When Zr3PtS6Se2 (space group R-3m, No. 166) is calculated with PBEsol, the volume is 22 Å³/atom.
We ran PBEsol on AlInScAg (space group Pmmm, No. 47) and found that its volume is 19 Å³/atom.
We ran r²SCAN on BaBi2S6 (space group P-31m) and found that its volume is 30 Å³/atom.
When Ti2Co4IrPt (space group P4/mmm) is calculated with r²SCAN, the volume is 12 Å³/atom.